DFT results

1. MgPd3Cu2 [P-3m1]: PET-MAD-S 1.6 (machine-learned potential) second-order elastic constant C44 37.06 GPa, ν_H 0.350, longitudinal wave speed c_L in a polycrystal 4.375 km s⁻¹, speed of sound (shear waves, polycrystal) 2.101 km s⁻¹, Debye temperature from elastic constants 292.1 K
2. tetragonal Ir₃HfSc₂ [P4/mmm]: PET-OMAD-S (machine-learned potential) second-order elastic constant C44 87.83 GPa, ν_H 0.348, longitudinal wave speed c_L in a polycrystal 4.196 km s⁻¹, speed of sound (shear waves, polycrystal) 2.027 km s⁻¹, Debye temperature from elastic constants 265.9 K
3. trigonal Co₂RhMo [P3m1]: SevenNet-l3i5 (machine-learned potential) second-order elastic constant C44 43.29 GPa, ν_H 0.383, longitudinal wave speed c_L in a polycrystal 5.806 km s⁻¹, speed of sound (shear waves, polycrystal) 2.529 km s⁻¹, Debye temperature from elastic constants 360.7 K
4. rhombohedral HfSeH₂ [R-3m]: MACE-MPA-0+D3(BJ) (machine-learned potential) second-order elastic constant C44 19.28 GPa, ν_H 0.228
5. tetragonal Sc₂YSb₃ [I4/mmm]: SevenNet-0 (machine-learned potential) second-order elastic constant C44 7.97 GPa, ν_H 0.362, longitudinal wave speed c_L in a polycrystal 3.798 km s⁻¹, speed of sound (shear waves, polycrystal) 1.765 km s⁻¹, Debye temperature from elastic constants 196.1 K
6. rhombohedral ScSbSe₃ [R3m]: PET-OMAD-S+D3(BJ) (machine-learned potential) second-order elastic constant C44 34.24 GPa, ν_H 0.248
7. tetragonal ordered Mg₀.₂₅Cd₀.₅Hg₀.₂₅Se [I-42m]: PET-OMat-S (machine-learned potential) second-order elastic constant C44 21.93 GPa, ν_H 0.345, longitudinal wave speed c_L in a polycrystal 3.450 km s⁻¹, speed of sound (shear waves, polycrystal) 1.680 km s⁻¹, Debye temperature from elastic constants 182.2 K
8. CoPt2Cu [R3m]: PET-OMat-S (machine-learned potential) second-order elastic constant C44 59.37 GPa, ν_H 0.322, longitudinal wave speed c_L in a polycrystal 4.463 km s⁻¹, speed of sound (shear waves, polycrystal) 2.288 km s⁻¹, Debye temperature from elastic constants 318.1 K
9. tetragonal HfTa₄C₅ (tetratantalum hafnium pentacarbide) [I4/m]: PET-OMat-S (machine-learned potential) second-order elastic constant C44 148.8 GPa, ν_H 0.242, longitudinal wave speed c_L in a polycrystal 6.221 km s⁻¹, speed of sound (shear waves, polycrystal) 3.630 km s⁻¹, Debye temperature from elastic constants 531.8 K
10. trigonal In₅BN₃P₃ [P3m1]: PET-MAD-S 1.6 (machine-learned potential) second-order elastic constant C44 31.52 GPa, ν_H 0.326
11. tetragonal GaCoFe [I4mm]: r2SCAN meta-GGA (remark: doubtful) second-order elastic constant C44 96.00 GPa, ν_H 0.311, longitudinal wave speed c_L in a polycrystal 5.315 km s⁻¹, speed of sound (shear waves, polycrystal) 2.782 km s⁻¹, Debye temperature from elastic constants 402.9 K
12. trigonal Zn₂AuY₃ [P-3m1]: PET-OMat-S (machine-learned potential) second-order elastic constant C44 28.84 GPa, ν_H 0.294, longitudinal wave speed c_L in a polycrystal 3.898 km s⁻¹, speed of sound (shear waves, polycrystal) 2.105 km s⁻¹, Debye temperature from elastic constants 245.8 K